Within AM05, a Ti dopant on a Sc site in rhombohedral Mg2ScTaO6 (space group R3, no. 146) (1 out of 4) is found to have a total spin magnetic moment of the cell of 0.998 μB and a maximum site-projected spin moment of 0.757 μB.

Within EV93, a neutral P vacancy defect in triclinic Na3MgHP2O8 (space group P-1, no. 2) (simulation box of 45 atoms) is found to have a total spin magnetic moment of the cell of 0.998 μB and a maximum site-projected spin moment of 0.718 μB.

Within PBEsol+SOC, a neutral Na vacancy in K2NaFeF6 (space group Fm-3m) (40-atom cell) is found to have a total spin magnetic moment of the cell of 18.98 μB, a maximum site-projected spin moment of 4.130 μB and a maximum on-site orbital magnetic moment (absolute value) of 0.014 μB.

A H dopant on an O site in cubic nickel oxide (space group Fm-3m, no. 225) (1 out of 16) was studied in r²SCAN+rVV10 (remark: not the ground state), where its total spin magnetic moment of the cell equals 31 μB and its maximum site-projected spin moment equals 1.694 μB.

A neutral Ba vacancy in Ba2ZnReO6 (space group Fm-3m) (40-atom cell) was studied in PBEsol (remark: doubtful: the moment doesn't fit the electron count, so bands are partly filled on this k-mesh), where its total spin magnetic moment of the cell equals 1.333 μB and its maximum site-projected spin moment equals 0.162 μB.

Within r2SCAN, a Zr dopant on a Ta site in trigonal K3Ta2BiO9 (space group P-3m1, no. 164) (1 out of 4) (remark: doubtful: the moment doesn't fit the electron count, so bands are partly filled on this k-mesh) is found to have a total spin magnetic moment of the cell of 0.525 μB and a maximum site-projected spin moment of 0.072 μB.

Within r²SCAN+rVV10, a neutral P vacancy defect in rhombohedral AsP3 (space group R3, no. 146) (simulation box of 36 atoms) is found to have a total spin magnetic moment of the cell of 1 μB and a maximum site-projected spin moment of 0.289 μB.

A Mg dopant on an Ag site (site 1 of 2) in monoclinic AgCrTiS4 (space group P2/m, no. 10) (1 out of 4) was studied in LDA (remark: doubtful: the moment doesn't fit the electron count, so bands are partly filled on this k-mesh), where its total spin magnetic moment of the cell equals 11.48 μB and its maximum site-projected spin moment equals 2.828 μB.

Within r2SCAN, an Au dopant on a Mo site in monoclinic strontium molybdate (space group C2/c, no. 15) (1 out of 4) is found to have a total spin magnetic moment of the cell of 3 μB and a maximum site-projected spin moment of 0.619 μB.

Within LDA, neutral antisite Ir on the Te sublattice in cubic IrAsTe (space group P213, no. 198) (simulation box of 48 atoms) is found to have a total spin magnetic moment of the cell of 0.992 μB and a maximum site-projected spin moment of 0.388 μB.

Within WC, a Mo dopant on a Cu site in cubic copper nitride (1 out of 24) (remark: doubtful: the moment doesn't fit the electron count, so bands are partly filled on this k-mesh) is found to have a total spin magnetic moment of the cell of 1.242 μB and a maximum site-projected spin moment of 0.851 μB.

Within r²SCAN+D3(BJ), a Bi dopant on a Ca site in rhombohedral SrCaNI (space group R3m, no. 160) (1 out of 7) is found to have a total spin magnetic moment of the cell of 1 μB and a maximum site-projected spin moment of 0.111 μB.

Within BLYP, a neutral Y vacancy defect (site 2 of 2) in tetragonal Y2In3Al3N8 (space group P-4, no. 81) (simulation box of 32 atoms) is found to have a total spin magnetic moment of the cell of 3 μB and a maximum site-projected spin moment of 0.490 μB.

Within r2SCAN, a Ge dopant on a Bi site in monoclinic LaBiO4 (space group P21/c, no. 14) (1 out of 4) is found to have a total spin magnetic moment of the cell of 1 μB and a maximum site-projected spin moment of 0.623 μB.

Within PBEsol+U, a neutral Sr vacancy defect in triclinic BaSr2CrF8 (space group P-1, no. 2) (simulation box of 36 atoms) is found to have a total spin magnetic moment of the cell of 10 μB and a maximum site-projected spin moment of 3.811 μB.

A La dopant on a Ba site in monoclinic Rb2BaO2 (space group C2/m, no. 12) (1 out of 7) was studied in PBEsol (remark: doubtful), where its total spin magnetic moment of the cell equals 0.000 μB and its maximum site-projected spin moment equals 0.000 μB.

The neutral P self-interstitial in rhombohedral In4Ga3P2As5 (space group R3m, no. 160) (simulation box of 42 atoms) was studied in LDA (remark: doubtful: the moment doesn't fit the electron count, so bands are partly filled on this k-mesh), where its total spin magnetic moment of the cell equals 0.536 μB and its maximum site-projected spin moment equals 0.174 μB.

A F dopant on an O site (site 3 of 3) in monoclinic NaFeSe2O8 (space group C2/m, no. 12) (1 out of 24) was studied in r2SCAN, where its total spin magnetic moment of the cell equals 14 μB and its maximum site-projected spin moment equals 3.921 μB.

A neutral Te-on-Cd antisite (site 2 of 4) in Cd4Hg2S3Te3 (space group P1) (24-atom cell) was studied in r2SCAN (remark: doubtful), where its total spin magnetic moment of the cell equals 0.110 μB and its maximum site-projected spin moment equals 0.029 μB.

Within HSE06, a Cd dopant on an In site (site 1 of 3) in trigonal In3Ga3As2Sb4 (space group P3m1, no. 156) (1 out of 9) (remark: doubtful) is found to have a total spin magnetic moment of the cell of 0.500 μB and a maximum site-projected spin moment of 0.077 μB.

Within r2SCAN, a neutral Sb vacancy in Ca2MnSbO6 (space group C2/m) (40-atom cell) (remark: not the ground state) is found to have a total spin magnetic moment of the cell of 11 μB and a maximum site-projected spin moment of 2.552 μB.

Within TM, Ta substituting for Mo in Cs3MoO3F3 (space group R3) (1 in 4) is found to have a total spin magnetic moment of the cell of 1 μB and a maximum site-projected spin moment of 0.287 μB.

A neutral Ga-on-P antisite (site 2 of 2) in InGa5P2As4 (space group Pmm2) (24-atom cell) was studied in r²SCAN+D3(BJ) (remark: doubtful), where its total spin magnetic moment of the cell equals 0.469 μB and its maximum site-projected spin moment equals 0.086 μB.

A neutral Mn vacancy defect (6-fold site) in triclinic Mn2RhSe4 (space group P1, no. 1) (simulation box of 35 atoms) was studied in HSE06, where its total spin magnetic moment of the cell equals 1.821 μB and its maximum site-projected spin moment equals 4.487 μB.